Computed values

With PET-OMAD-S+D3(BJ) (machine-learned potential), we obtain for orthorhombic HfSn₃O₈ [Pmmm] (pressurized to 3 GPa) a volume per atom of 10.6 Å³/atom. Calculations on monoclinic ZrTiS₂Se₂ [Pm] (+1.2% (100) biaxial strain) with PBE+D3(BJ) yield a volume per atom of 21.5 Å³/atom. Calculations on NiAs-type TiAs [P63/mmc] (+1.6% biaxial strain in the (0001) plane) with DFT-r2SCAN yield a lowest zone-center optical phonon frequency (negative if imaginary) of 188.6 cm⁻¹. With DFT-r2SCAN, we obtain for norsethite BaMgC₂O₆ [R3̄m] (starting from the R3̄m structure) a theoretical bandgap energy of 4.70 eV. Calculations on monoclinic Sr₂Ta₂Ir₄Ga [C2/m] with optB88-vdW yield a mean density of states in a window of roughly ±0.2 eV centred on EF of 0.481 states/eV per atom. With DFT (LDA), we obtain for tetragonal LaYAl₂O₆ [I4̄2m] (+2.4% strain applied along the [110] axis) a theoretical bandgap energy of 3.49 eV. Calculations on orthorhombic GeSiCSn [Pmm2] (pressurized to 1.5 GPa) with PET-OMAD-S (machine-learned potential) yield a volume per atom of 17.8 Å³/atom. Calculations on Al4PAsSb2 [Ama2] with MACE-MPA-0 (machine-learned potential) yield a ΔEf of -0.32 eV per atom. With PET-OMat-S (machine-learned potential), we obtain for tetragonal TaAl [P4/mmm] (remark: without LO-TO splitting) a top zone-centre optical mode of 295 cm⁻¹. With DFT-PBE, we obtain for tetragonal MnCuGa₂ [P4/mmm] a net spin moment of 0.60 μ_B/atom. Calculations on stannite copper zinc germanium sulfide with DFT-PBEsol yield a bulk modulus of 86 GPa. Calculations on an atomically thin sheet of Sc₂SeTe₂ (uniaxially strained in-plane by +3%, normal to a shortest lattice vector, remaining dimensions unchanged) with DFT-PBE (remark: doubtful) yield an average electron effective mass of 0.59 m0. Calculations on tetragonal Rb₂Ca₂AsSb [P4mm] (+1% (001) biaxial strain) with DFT-PBEsol (remark: without LO-TO splitting) yield a top zone-centre optical mode of 204 cm⁻¹. With PET-OMAD-S (machine-learned potential), we obtain for trigonal Mg₂HgPAs [P3m1] a lowest zone-center optical phonon frequency (negative if imaginary) of 90.26 cm⁻¹. Calculations on tetragonal KCdSb [P4/nmm] (+1.5% strain applied along the [110] axis) with AM05 yield a strain energy Es of 0.598 meV per atom and a tension-positive uniaxial stress of 0.467 GPa. Calculations on HfZrSi2O8 [I-4m2] (+1% biaxial strain in the (110) plane, other dimensions held) with DFT-PBE yield a mean nearest-neighbour (NN) spacing of 1.733 Å, a shortest Hf–neighbor distance in the first coordination shell of 2.149 Å and a maximum first-shell Hf–neighbour separation r_max of 2.287 Å.